Q: What does DD-r2SCAN give for a Cu_Hf center in tetragonal hafnium orthosilicate (I4₁/amd) (μ_tot(q = +1) = 4 μB, μ_tot(q = 0) = 3 μB) (remark: the same atoms are lower as another defect; the spin is unsure)?
A: The (+/0) donor level above the valence band is 1.32 eV and the (+/0) donor level below the conduction band is 7.26 eV.

Task: estimate the r2SCAN+rVV10 result for the band of the O-H stretch of hydrogen-bonded OH bonded to two Al (the higher in wavenumber of 2 such; one mode per cell) at the reacting site after the step O-SiMe3* + ZnEt2 → O-ZnEt* + SiMe3Et (earlier: SiMe3(NMe2) binds at O-H and loses NMe2 as HNMe2) on α-Al₂O₃(0001) (hydroxylated, bridging OH: 15.3 nm⁻²) (1.4 nm² surface cell) (remark: such values missed their lab check in r2SCAN+rVV10; the product may have lower forms; rough for a hydrogen-bonded group).
Answer: fundamental frequency in the Morse oscillator model 3548 cm-1

Q: What does ωB97M-V//r2SCAN+rVV10 give for the reaction O-ZnMe* + H → O-Zn(CH2)* + H2 (hydrogen abstraction by a radical; following O-H* + ZnMe2 → O-ZnMe* + CH4; the grafted Zn is bonded to one O of the surface) on silanol-terminated SiO₂(101) in the α-cristobalite structure, αOH = 4.9 OH/nm² (single silanols only) (1.63 nm² supercell) (remark: not checked against measurements)?
A: The activation energy from the adsorbed state is 0.34 eV, the apparent activation energy (TS relative to the separated reactants) is 0.40 eV, the barrier for the back reaction of the adsorbed products is 0.50 eV and the overall energy barrier including desorption (largest rise from any state to a later one) is 0.40 eV.

Q: What does ωB97X-D3(BJ) give for the product complex of the gas-phase ligand exchange MoF5 + TiCl4 → MoClF4 + TiCl3F (doublet)?
A: The r_Mo–F (bond cleaved in the reaction) is 2.02 Å, the MBO of the Mo–F bond that breaks in the reaction is 0.42, the r_Ti–Cl (bond cleaved in the reaction) is 2.41 Å, the MBO of the Ti–Cl bond that breaks in the reaction is 0.62, the molybdenum–chlorine distance for the bond that the reaction forms is 2.48 Å and the Mayer bond order (MBO) of the Mo–Cl bond created during the reaction is 0.62.

Task: estimate the DFT (r2SCAN) result for a Bi_Dy center in bixbyite dysprosia (lattice site of multiplicity 8 and Wyckoff letter a, bonded to 6 O, bond lengths averaging 2.28 Å).
Answer: QTAIM charge of the Bi atom with the defect in the +2 charge state 2.52 e, QTAIM charge of the Bi atom with the defect in the 0 charge state 1.89 e and QTAIM charge of the Bi atom with the defect in the -2 charge state 0.73 e

Task: estimate the r2SCAN-D4/SMD//B3LYP-D4 result for the aqueous oxidation of the Si-H bond of Si(OH)-H on an edge of a ten-atom cage cut from silicon and capped with H, as on a (100) face (a cluster model of silicon) by peracetic acid with HF (multi-step oxidation pathway, 3 extra explicit waters, 1 mol L⁻¹ pre-associated etchant) (remark: this method missed its lab check).
Answer: effective activation Gibbs energy at 25 °C (maximum rise above the lowest preceding minimum, reactants included) 54.7 kJ mol⁻¹ and per-bond log10 TST rate (rate in s⁻¹) for 1 M preassociated etchant at T = 25 °C 3.2

Task: estimate the HSE06-D3(BJ)//r2SCAN+rVV10 result for the etch step FNO(g) → F (held as an anion, near the surface but with no covalent bond to it) + NO (near the surface, with no covalent bond to it), with none of the surface's bonds parted, where the NO is held as a cation (the first reaction of FNO near the Si-Si back bond of (*Si)2(*SiCl)SiCl) on dimerized Si(100)-(2×1) with one terminal Si-Cl bond per dimer atom (cell area 1.18 nm²) (remark: its k-points omit Γ, so the gap may be too wide).
Answer: calculated initial thin-slab band gap including surface states 1.95 eV, E_HOMO (slab, before reaction, vs. vacuum) -6.55 eV, position of the slab's lowest empty level prior to reaction, with the vacuum level set to zero -4.60 eV and calculated thin-slab band gap including surface states with the products adsorbed 1.16 eV

Q: What does HSE06 on r2SCAN geometries give for a Ga atom (bonded to 4 O; 3.96 Å from the defect) at interstitial H (charge +1; as a hydroxyl; nearest metals Ga at 2.4 Å, Zn at 2.5 Å, In at 2.6 Å, In at 3.1 Å and Zn at 3.1 Å) in amorphous InGaZnO4 (cooled at 3 K/ps) (remark: such values missed their lab check; a learned potential made the glass)?
A: The ⁷¹Ga quadrupole coupling constant (C_Q) is 20.5 MHz.

Q: What does rev-vdW-DF2 give for NO(ads) on O-precovered Ru(0001) with an O areal density of 9.8 × 10^14 cm⁻² (supercell area of 1.02 nm²)?
A: The d_min(N–Ru), adsorbate N to surface Ru is 1.76 Å and the d_N–O of the adsorbed species is 1.16 Å.

Q: What does HSE06 ΔSCF on r2SCAN geometries give for an O atom (of a hydroxyl; neighbours Ga at 1.92 Å (which has 4 O), Zn at 2.05 Å (3 O), Zn at 2.28 Å (5 O); H at 1.008 Å; 1.01 Å from the defect) at interstitial H (charge -1; as a hydroxyl; nearest metals Ga at 2.3 Å, Zn at 2.4 Å, Ga at 2.5 Å, Ga at 2.5 Å and Zn at 2.7 Å) in amorphous Ga-Zn mixed oxide with a molar Ga-to-Zn ratio of 2:1 (remark: a learned potential made the glass; metals trap two of the electrons; includes a lasting rearrangement of the glass; without the cell's charged background, about 0.2 eV higher per unit of positive charge)?
A: The O 1s core-level binding energy shift relative to the O average in the defect-free film is 0.85 eV.

Q: What does optB88-vdW on rev-vdW-DF2 geometries give for an ordered monolayer of the carboxylic acid C19H38O2 (R-COOH → RCOO* + ½ H2, R = octadecyl) on (111) face of bare palladium (molecules packed at 4.36 per nm², 2 to a cell) (remark: this kind of calculation missed its lab check; r2SCAN+rVV10's magnetism here may be an artefact; such changes were mostly too negative; noisy by about 0.05 eV)?
A: The work-function modification Δϕ due to the coating is -1.14 eV.

Task: estimate the r2SCAN with half a core hole result for an O atom (neighbours Zn at 1.86 Å (which has 4 O), Zn at 1.88 Å (4 O), Zn at 1.91 Å (4 O)) in amorphous Ga-Zn mixed oxide with a molar Ga-to-Zn ratio of 1:2 (undefected host, quenched structure no. 5, broadening width 1 eV, energies corrected to reproduce the experimental peak in ZnO) (remark: not checked against measurements; a learned potential made the glass).
Answer: absolute height of the 1st of 4 peaks in the oxygen K-edge absorption spectrum 1.10 Mb, X-ray absorption cross-section σ at the 2nd of 4 O K-edge peaks 0.78 Mb, maximum cross-section of the 3rd of 4 peaks in the O K-edge absorption spectrum 0.53 Mb and peak absorption cross section σ_peak at the oxygen K edge (4th peak out of 4) 0.51 Mb

Q: What does DFT (r2SCAN) give for an O atom (bonded to 3 Ga; 2.62 Å from the defect) at interstitial H (charge -1; as a hydroxyl; nearest metals Zn at 2.5 Å, Ga at 2.5 Å, Zn at 2.6 Å, Ga at 2.8 Å and Ga at 3.0 Å) in amorphous Ga-Zn mixed oxide with a molar Ga-to-Zn ratio of 5:1 (remark: not checked against measurements; a learned potential made the glass; metals trap two of the electrons; without the cell's charged background, about 0.2 eV higher per unit of positive charge; with the core hole its sign may differ)?
A: The ΔEB(O 1s, initial state) with respect to the pristine-film O average is -0.50 eV and the O 1s BE shift (initial state only, same atom, defective minus pristine) is -0.03 eV.

Task: estimate the rev-vdW-DF2 result for a bilayer of α-In2Se3-type In2S3 (fourfold side up) on α-In2Se3-type In2S3 (fourfold side down) in AbBcA AcBbA stacking (at 2 GPa vertical pressure, sites listed from the bottom up, capitals for anions) (remark: not checked against measurements; a layer's own planes slip at some shifts, so it may keep its form only by symmetry).
Answer: energy (enthalpy) relative to AbBcA BaCcB stacking 225.29 meV per unit cell and van der Waals gap (distance between facing atomic planes) 3.377 Å

Q: What does HISS give for interstitial W in monoclinic HfO2 (P21/c) (net spin 0 μB at charge +2 and 1 μB at charge +1) (remark: this method missed its lab check)?
A: The (2+/+) double donor level above the valence band is 4.51 eV and the (2+/+) double donor level below the conduction band is 2.06 eV.

Task: estimate the optB88-vdW on rev-vdW-DF2 geometries result for an ordered monolayer of the sulfonic acid C12H26O3S (R-SO3H → RSO3* + ½ H2, R = dodecyl) on (111) face of bare gold (molecules packed at 4.58 per nm², 1 to a cell) (remark: not checked against measurements; noisy by about 0.05 eV; without the herringbone reconstruction).
Answer: bare-substrate work function 5.46 eV